Calculated properties

Cl occupying the oxygen site in amorphous 1:2:1 In-Ga-Zn oxide, mean over sites, Fermi level at the conduction band minimum, against ½Cl2 and ½O2
functional: HISS
remark: a learned potential made the glass; not checked against measurements; some of its traps are shallow in r2SCAN, and may ionise in a larger cell
energy of formation for charge state -1: 2.91 eV

aqueous [In(C6H6NO6)(H2O)3], capped octahedral, singlet, ligand bound by 1 amine N and 3 carboxyl O; ligand, in any protonation state: nitrilotriacetate
functional: B3LYP-D4/C-PCM with no outer waters
max. harmonic vib. freq.: 3815 1/cm

amorphous In-Zn oxide (In:Zn = 5:1), In atom (neighbours O at 2.00, 2.06, 2.10, 2.18 and 2.33 Å; nearest metal In at 3.24 Å; 2.87 Å from the defect) at interstitial H (charge +1; as a hydroxyl; nearest metals In at 2.5 Å, In at 2.6 Å, In at 2.7 Å, In at 2.9 Å and In at 3.0 Å)
functional: LAK ΔSCF on r2SCAN geometries
remark: not checked against measurements; a learned potential made the glass; without the cell's charged background, about 0.2 eV higher per unit of positive charge
In 3d core-level binding energy shift relative to the In average in the defect-free film: 0.16 eV

SiF2 adsorbed on α-quartz SiO2(0001) with 9.7 geminal silanols per nm², coverage 0.70 per nm², intact
functional: r2SCAN+rVV10
substrate deformation energy E_def,sub: 0.38 eV
adsorbate deformation energy: 0.09 eV
interaction energy between the distorted adsorbate and distorted surface: -1.18 eV
nonlocal dispersion component of E_ads: -0.17 eV
change in vibrational zero-point energy (ZPE) due to adsorption: 0.04 eV
largest harmonic wavenumber of the adsorbed species: 771 1/cm

gaseous SnF2Cl, name: chlorodifluorotin
functional: PBE0-D3(BJ)//ωB97X-D3(BJ)
remark: not checked against measurements
vertical ionisation energy (VIE): 10.53 eV
adiabatic IP: 9.55 eV
electron affinity (vertical): 3.34 eV
electron affinity (adiabatic): 4.01 eV
VDE (anion): 4.46 eV

Hf5GaSn3 (P6_3/mcm, hexagonal), r2SCAN structure
functional: r2SCAN + Boltzmann transport with a constant mean free path
remark: this method missed its lab check; the bands' parts of the mean Hall coefficient nearly cancel, so unequal scattering could change even its sign; so anisotropic that a polycrystal's value can lie far from the mean
apparent charge-carrier density from the modulus of the mean Hall constant at 295 K: 4.42 ×10²² cm⁻³
Hall mobility at 295 K normalized to a 1 nm mean free path: 0.691 cm2/V·s

the reaction CoH* + H* → Co* + H2* on Co/Si-terminated CoSi(100)
functional: harmonic transition-state theory on RPBE//rev-vdW-DF2
remark: no saddle was found on the path
log10 of the forward rate constant in site⁻¹ s⁻¹ at 200 °C and unit coverages: 9.1
log10 of the forward rate constant in site⁻¹ s⁻¹ at 300 °C and unit coverages: 10.0
log10 of the forward rate constant in site⁻¹ s⁻¹ at 400 °C and unit coverages: 10.7
log10 of the reverse rate coefficient in s⁻¹ per surface site at 300 °C, for unit coverages of the reacting species: 11.8

gaseous AlMe2(SMe)
functional: PBE0-D3(BJ)
dipole moment μ: 1.70 D
highest occupied molecular orbital (HOMO) energy: -6.86 eV
calculated HOMO–LUMO gap: 6.35 eV
zero-point energy (ZPE): 289.2 kJ mol⁻¹
standard-state entropy at 298 K: 412 J/(mol K)
calculated harmonic wavenumber of the strongest IR absorption band: 742 1/cm

BN (F-43m), Ta on B's site, charge +2, no free-carrier scattering, 1e20 defects/cm³
functional: PBEsol (partly with r2SCAN force constants) + T-matrix and Boltzmann transport
remark: the same calculation in r2SCAN missed its lab check on dopants that give free carriers; the defect's scattering is probably a little low; from a small supercell, whose images affect the defect strongly
decrease in the lattice contribution to the thermal conductivity at 300 K: 71 %
extra thermal resistivity at T = 300 K: 2.9 m K/kW

calcium- and titanium-codoped wurtzite AlN, with 8.33% and 8.33% of cation sites occupied, respectively, (0001) film at +1% biaxial strain, one quasi-random Al40Ca4Ti4N48 cell
functional: r2SCAN+rVV10
mean Z* of N normal to the c axis: -2.63 e
average Born effective charge of N along the c axis: -2.81 e

gaseous GeMe2(SiH3)⁻, singlet, anion of: dimethyl(silyl)germanium
functional: ωB97X-D3(BJ)
zero-point energy correction: 2.603 eV

α-GaN, Sb_Ga, net spin 1 μB at charge +1 and 0 μB at charge 0
functional: r2SCAN meta-GGA
remark: this method missed its lab check
trap level Et − Ev (+1/0): 2.22 eV
trap depth Ec − Et (+1/0): 0.14 eV

Ge (P6_3/mmc, hexagonal), Sb-on-Ge substitutional defect at the (0001)-plane I3 (T2) SF, charge +1
functional: r2SCAN (VASP)
antimony Bader net charge at the nearest site to the fault plane: 0.0 e
minimum Sb–Ge separation for the site nearest the fault plane: 2.629 angstrom
distance of the Sb atom from its nominal position when occupying the site nearest the fault plane: 0.00 angstrom
net atomic charge of Sb from Bader analysis, far from the fault: 0.0 e
smallest antimony–germanium separation well away from the fault: 2.630 angstrom
off-site shift Δr(Sb) at a site remote from the fault: 0.01 angstrom

diamond cubic Si, C_Si–Zn_Si complex, charge -1, spin 1/2, about Cs symmetry, nucleus: C with 3 Si at 1.93 to 1.94 Å and 1 Zn at 2.12 Å, part of the defect, 3.99 Å from the atom with the most spin
functional: PBEsol on HSE06 geometries
carbon-13 contact hyperfine coupling: -1.52 MHz
dipolar part of the ¹³C hyperfine interaction, (A∥ − A_iso)/2: 1.20 MHz
spin density integrated over the atom's Voronoi cell: 0.009 electrons

paratellurite (TeO2), Ti_Te
functional: r2SCAN meta-GGA
remark: this charge state isn't settled
distance between Ti and its nearest neighbor O in the +3 charge state: 1.72 angstrom
off-centre displacement of the Ti atom at charge +3: 0.90 angstrom
distance between Ti and its nearest neighbor O in the 0 charge state: 1.76 angstrom
off-centre displacement of the Ti atom at charge 0: 0.26 angstrom
distance between Ti and its nearest neighbor O in the -2 charge state: 1.81 angstrom
off-centre displacement of the Ti atom at charge -2: 0.42 angstrom

aqueous [Ni(C3H2O4)(H2O)4], octahedral, triplet, ligand bound by 2 carboxyl O; ligand, in any protonation state: malonate
functional: B3LYP-D4/C-PCM with 12 explicit outer waters
average distance from nickel to the coordinated carboxyl oxygen: 2.053 angstrom
mean Ni–O(aqua) distance: 2.109 angstrom
number of solute–outer water hydrogen bonds with the solute as donor: 8
number of hydrogen bonds donated to the solute by outer-shell water molecules: 7

amorphous HfO2 with 6.7 OH/nm², reaction O-[C3H9Si]* + Hf(NMe2)4 → O-Hf(NMe2)3* + [C3H9Si]NMe2 (Hf(NMe2)4 = tetrakis(dimethylamido)hafnium) at a full inhibitor layer of methoxytrimethylsilane (bound by SiMe3(OMe) + H* → SiC3H9* + CH4O; 2.5 per nm²), 1.19 nm² cell
functional: ωB97M-V//r2SCAN+rVV10
remark: not checked against measurements; an unconfirmed saddle; one patch of a glass that a learned potential made; other bonds change too
saddle-point energy relative to the isolated reactants: 0.62 eV
ETS − EIS, with the adsorbed state as initial state (IS): 1.67 eV

wurtzite-type AlN substituted with zinc on 12.5% of the cation sites and compensating nitrogen vacancies on 4.17% of the nitrogen sites, stress-free, one quasi-random Al42Zn6N46 cell, single domain
functional: DFT-LDA
remark: the same calculation in r2SCAN+rVV10 missed its lab check
d33: 6.7 pm/V
d31: -2.8 pm/V
d15: -3.8 pm/V
d33,f of a substrate-clamped film along the c axis: 4.85 pm/V

scandium-doped tetragonal HfO2 (space group P42/nmc) with Sc on 6.25% of its cation sites and compensating vacancies on 1.56% of its O sites, clamped to the polar phase's (111) plane at +2% biaxial strain, in its own lowest orientation, one quasi-random Hf30Sc2O63 cell
functional: r2SCAN+rVV10
remark: the tetragonal cell is distorted, and is tetragonal only on average
density (ρ): 10.015 g cm⁻³
effective phonon frequency of the polar modes: 246 1/cm

hydroxylated (-111) surface of monoclinic ZrO2, with 4.5 bridging OH groups per nm², tricarbonyl(trimethylenemethane)ruthenium adsorbed on a full inhibitor layer of acetic acid (bound by AcOH + OH* → C2H3O2* + H2O; 4.5 per nm²), less one molecule per cell,, 1.33 nm² cell
functional: HSE06-D3(BJ)//r2SCAN+rVV10
remark: not checked against measurements
molecular adsorption energy, E(surface + molecule) − E(surface) − E(molecule): -1.00 eV

cleavage of the TiF3–Cl bond in gas-phase TiF3Cl
functional: B2GP-PLYP-D3(BJ)//ωB97X-D3(BJ)
remark: not checked against measurements
bond cleavage energy at 0 K: 4.06 eV

Al-terminated Al3Ta(110) with one Al atom in the surface plane replaced by W
functional: rev-vdW-DF2
remark: this method missed its lab check on pure metals
W_Al defect formation energy with chemical potentials from solid W and solid Al: 2.70 eV
segregation energy E_seg with respect to the same type of site at a depth of 5.3 Å (negative if this site is favoured): 0.86 eV

CuAu (P4/mmm, tetragonal), 1/6[11-2](111) slip
functional: LDA on r2SCAN geometries
remark: not checked against measurements
GSFE at full slip (normal relaxation only): 237 mJ/m²

1L-SnTe in the SnS-type phase, at -2% strain along the armchair axis with the other axis held, uniform polarization reversal at fixed lattice, s is the path length over all atoms
functional: r2SCAN+rVV10
remark: not checked against measurements
energy at s = 0.03 Å relative to the initial state: 0.2 meV per 4-atom cell
energy at s = 0.08 Å relative to the initial state: 0.7 meV per 4-atom cell
energy at s = 0.13 Å relative to the initial state: 0.9 meV per 4-atom cell
energy at s = 0.16 Å relative to the initial state: 0.9 meV per 4-atom cell
energy at s = 0.2 Å relative to the initial state: 0.6 meV per 4-atom cell